First-principles data

clean (100) surface of copper, C atom (bonded to 2 H, C and S) of intact adsorbed EtSH, coverage 0.99 per nm² / RPBE ΔSCF on r2SCAN+rVV10 geometries (remark: its lab check passed, but had no case like this) / C 1s binding energy (referenced to the Fermi level, calibrated to one measured line) 285.47 eV
hydroxylated hexagonal La2O3(0001), with 10.0 OH per nm², C atom (in C6H17N2OZr; bonded to 3 H and C; one of 2 alike) of the adsorbed product of the step O-Zr(NEtMe)3* + H2O → O-Zr(NEtMe)2(OH)* + HNEtMe (earlier: Zr(NEtMe)4 binds at O-H and loses NEtMe as HNEtMe), coverage 0.83 per nm² / r2SCAN ΔSCF on r2SCAN+rVV10 geometries (remark: its lab check passed, but had no case like this; one of several forms of this termination; the surface is metastable, as it has a lower form; the product may have lower forms; a little less sure, as it converged slowly) / C 1s core-level binding energy (CLBE, from the surface's pre-adsorption vacuum level, aligned to one measured peak) 288.93 eV
Ru(0001)-(1×1)-H with H in all fcc hollows, C atom (in C12H33HfN4, which has no bond to the surface; bonded to 3 H and N; C-N 1.46 Å) of reacted Hf(NEtMe)4 (turned into C12H33HfN4 (with H from the slab, with no bond to the surface)), coverage 0.63 per nm² / RPBE ΔSCF on r2SCAN+rVV10 geometries (remark: its lab check passed, but had no case like this; other products may be lower; the hole is probably overscreened in this small cell) / C 1s binding energy (referenced to the Fermi level, calibrated to one measured line) 285.90 eV
Si0.5Ge0.5(100)-(2×1) slab whose dimer atoms each carry one H, C atom (in C6H18AlN3; bonded to 3 H and N; C-N 1.46 Å; one of 4 alike) of reacted Al(NMe2)3 (inserted into a surface Ge-Si bond), coverage 0.82 per nm² / HSE06 ΔSCF on r2SCAN+rVV10 geometries (remark: its lab check passed, but had no case like this; one random arrangement of the alloy; other products may be lower) / C 1s core-level binding energy (CLBE, from the surface's pre-adsorption vacuum level, aligned to one measured peak) 289.72 eV
hydroxylated (-111) surface of monoclinic HfO2 with 2.3 terminal and 2.3 bridging OH groups per nm², C atom (in C5H12CuSi; bonded to H, C, Si and Cu) of the adsorbed product of the step O-H* + Cu(hfac)(vtms) → O-Cu(vtms)* + Hhfac (vtms = vinyltrimethylsilane), coverage 0.76 per nm² / HSE06 ΔSCF on r2SCAN+rVV10 geometries (remark: its lab check passed, but had no case like this; the product may have lower forms; less sure, as electrons probably drifted into a level that the hole pulls down) / C 1s core-level binding energy (CLBE, from the surface's pre-adsorption vacuum level, aligned to one measured peak) 289.50 eV
monoclinic HfO2(010) between W(110) electrodes with 5.6 more O per nm², added C atom (bonded to 3 W at 2.03 to 2.54 Å and 2 Hf at 2.23 to 2.36 Å; 1.5 Å outside the electrode's outer plane) at C on O's site (1.5 Å outside the electrode's outer plane) in a stack / PBEsol ΔSCF on r2SCAN geometries (remark: atoms' shifts narrowly missed their lab check; one small model of the interface; the oxide's binding energies are probably too high) / C 1s BE (vs. EF, calibrated to one measured line) 282.67 eV
clean (0001) surface of β-Si3N4, C atom (bonded to 2 F and 2 C; C-F 1.33 Å, C-C 1.57 to 1.58 Å; one of 3 alike) of intact adsorbed octafluorocyclobutane, coverage 0.67 per nm² / PBEsol ΔSCF on r2SCAN+rVV10 geometries (remark: its lab check passed, but had no case like this; the surface is metastable, as it has a lower form; at best metastable, as a reacted form is lower; less sure, as electrons probably drifted into a level that the hole pulls down) / C 1s core-level binding energy (CLBE, from the surface's pre-adsorption vacuum level, aligned to one measured peak) 296.70 eV
clean (110) surface of molybdenum, C atom (bonded to O and Cr, and to 3 Mo of the surface; one of 3 alike) of intact adsorbed Cr(CO)6, coverage 0.89 per nm² / PBEsol ΔSCF on r2SCAN+rVV10 geometries (remark: its lab check passed, but had no case like this) / C 1s binding energy (referenced to the Fermi level, calibrated to one measured line) 284.86 eV
bare Ir(111), C atom (bonded to 3 H and C; one of 2 alike) of intact adsorbed HNEt2, coverage 0.98 per nm² / RPBE ΔSCF on r2SCAN+rVV10 geometries (remark: its lab check passed, but had no case like this) / C 1s binding energy (referenced to the Fermi level, calibrated to one measured line) 284.52 eV
p(2×2) asymmetric-dimer reconstruction of clean Si(100), C atom (bonded to H and 2 C) of intact adsorbed Pt(MeCp)Me3, coverage 0.85 per nm² / r2SCAN ΔSCF on r2SCAN+rVV10 geometries (remark: its lab check passed, but had no case like this; partly dissociated, with a bond stretched by over 18%; at best metastable, as a reacted form is lower) / C 1s core-level binding energy (CLBE, from the surface's pre-adsorption vacuum level, aligned to one measured peak) 288.98 eV
bare TiN(100), C atom (in C4H10O3P; bonded to 3 H and C) of reacted BuPO3H2 (split into C4H10O3P (on Ti) and H (on Ti)), coverage 0.56 per nm² / RPBE ΔSCF on r2SCAN+rVV10 geometries (remark: its lab check passed, but had no case like this; other products may be lower; the hole is probably overscreened in this small cell; a charge-transfer final state, so the main line may lie higher) / C 1s binding energy (referenced to the Fermi level, calibrated to one measured line) 286.15 eV
hydroxylated α-Al2O3(0001) surface with 5.1 terminal and 5.1 bridging OH groups per nm², C atom (bonded to 3 H and O) of intact adsorbed MeOH, coverage 0.73 per nm² / PBEsol ΔSCF on r2SCAN+rVV10 geometries (remark: a bond of the surface opens) / C 1s core-level binding energy (CLBE, from the surface's pre-adsorption vacuum level, aligned to one measured peak) 292.84 eV
pristine NiSi(010) in the Pnma setting with b as the smallest lattice parameter, C atom (in C6H7; bonded to H and 2 C, and to Si of the surface) of reacted Pt(MeCp)Me3 (split into C2H6Pt (on Ni and Si), C6H7 (on Ni and Si) and CH3 (on Si)), coverage 0.89 per nm² / r2SCAN ΔSCF on r2SCAN+rVV10 geometries (remark: its lab check passed, but had no case like this; the thin slab distorts; the surface is metastable, as it has a lower form; other products may be lower) / C 1s binding energy (referenced to the Fermi level, calibrated to one measured line) 284.24 eV
a-SiO2 with 2.1 OSiMe3/nm² and 2.1 OH/nm², C atom (in C5H10O2; bonded to 4 C) of reacted tBuCOOH (turned into C6H13O2 (with CH3 from the slab, on Si)), coverage 0.69 per nm² / r2SCAN ΔSCF on r2SCAN+rVV10 geometries (remark: its lab check passed, but had no case like this; one small patch, and a learned potential made the glass; the surface is metastable, as it has a lower form; other products may be lower) / C 1s core-level binding energy (CLBE, from the surface's pre-adsorption vacuum level, aligned to one measured peak) 289.66 eV
bare monoclinic ZrO2(-111), C atom (in C4H9S; bonded to 3 H and C) of reacted BuSH (split into C4H9S (on Zr) and H (on O)), coverage 0.75 per nm² / r2SCAN ΔSCF on r2SCAN+rVV10 geometries (remark: its lab check passed, but had no case like this; other products may be lower) / C 1s core-level binding energy (CLBE, from the surface's pre-adsorption vacuum level, aligned to one measured peak) 289.88 eV
clean (110) surface of tungsten, C atom (in C12H30MoN4; bonded to 3 H and N; one of 4 alike) of reacted Mo(NtBu)2(NMe2)2 (split into C10H24MoN3 (on W) and C2H6N (on W)), coverage 0.67 per nm² / RPBE ΔSCF on r2SCAN+rVV10 geometries (remark: its lab check passed, but had no case like this; other products may be lower) / C 1s binding energy (referenced to the Fermi level, calibrated to one measured line) 285.15 eV
bare (10-10) facet of hexagonal wurtzite ZnO, C atom (in C9H21O3Ti; bonded to H, O and 2 C; C-O 1.42 Å, C-C 1.52 Å) of the adsorbed product of the step Ti(OiPr)4 → Ti(OiPr)3* + OiPr*, coverage 0.75 per nm² / HSE06 ΔSCF on r2SCAN+rVV10 geometries (remark: its lab check passed, but had no case like this; the product may have lower forms) / C 1s core-level binding energy (CLBE, from the surface's pre-adsorption vacuum level, aligned to one measured peak) 292.51 eV
fluorinated anatase TiO2(101), with 5.2 terminal F and 5.2 bridging F per nm², C atom (bonded to 3 H and O) of intact adsorbed MeOH, coverage 0.86 per nm² / HSE06 ΔSCF on r2SCAN+rVV10 geometries (remark: its lab check passed, but had no case like this) / C 1s core-level binding energy (CLBE, from the surface's pre-adsorption vacuum level, aligned to one measured peak) 293.08 eV
bare cubic TaN(100), distorted, C atom (bonded to 3 H and Al) of intact adsorbed AlMe2(OiPr), coverage 0.65 per nm² / r2SCAN ΔSCF on r2SCAN+rVV10 geometries (remark: its lab check passed, but had no case like this; the thin slab distorts; the surface is metastable, as it has a lower form; the slab is probably too thin, so it may be 0.4 eV off; the hole is probably overscreened in this small cell) / C 1s binding energy (referenced to the Fermi level, calibrated to one measured line) 284.77 eV
(2×1)-reconstructed bare diamond(100) surface with unbuckled dimers, C atom (bonded to 3 H and C) of intact adsorbed acetic acid, coverage 0.99 per nm² / HSE06 ΔSCF on r2SCAN+rVV10 geometries (remark: a lower magnetic state wasn't used; at best metastable, as a reacted form is lower) / C 1s core-level binding energy (CLBE, from the surface's pre-adsorption vacuum level, aligned to one measured peak) 289.74 eV / C 1s BE shift from the substrate signal -1.26 eV
AlN(0001) with a 3:4 ratio of adsorbed F to top-layer Al, C atom (bonded to 3 H and C; C-C 1.57 Å) of intact adsorbed ZnEt2, coverage 1.00 per nm² / r2SCAN ΔSCF on r2SCAN+rVV10 geometries (remark: its lab check passed, but had no case like this; the slab has an unscreened polarization field; the slab's own field lowers the top's lines by roughly 0.55 eV against the substrate's; at best metastable, as a reacted form is lower; a bond of the surface opens) / C 1s core-level binding energy (CLBE, from the surface's pre-adsorption vacuum level, aligned to one measured peak) 291.10 eV
bare Co(0001), C atom (bonded to H, C and S, and to Co of the surface; one of 2 alike) of intact adsorbed thiophene, coverage 1.19 per nm² / r2SCAN ΔSCF on r2SCAN+rVV10 geometries (remark: its lab check passed, but had no case like this; at best metastable, as a reacted form is lower) / C 1s binding energy (referenced to the Fermi level, calibrated to one measured line) 284.46 eV